First-principles data

When cubic Zn3CdO4 (Pm-3m) is calculated with SevenNet-l3i5 (machine-learned potential) (remark: doubtful: the cell and its end members may not have kept one structure), the energy of mixing ΔE_mix (reference states: CdO and ZnO, both in space group Fm-3m) is 88.43 meV atom⁻¹.